HSE06 gives C2LaO6Y (Fmm2, orthorhombic) a computed Eg^dir of 4.96 eV, a crystal density of 4.20 g/cm³ and a decomposition energy (negative if stable) of 184 meV atom⁻¹.